Q: What does r2SCAN+rVV10 give for BaAuSb2 in No. 129?
A: The energy of formation is -0.7 eV per atom.

Q: What does HSE06 give for CdSbAsO6 in P312?
A: The energy of formation is -1.3 eV per atom.

Q: What does r2SCAN+rVV10 give for MgCN2 in R-3m?
A: The energy of formation is -0.8 eV per atom.
Measurements on it find a formation enthalpy of -60.3 kcal/mol, or -0.654 eV/atom (298 K).

Q: What does r2SCAN give for BaTiOF4 in No. 57?
A: The energy of formation is -3.9 eV per atom.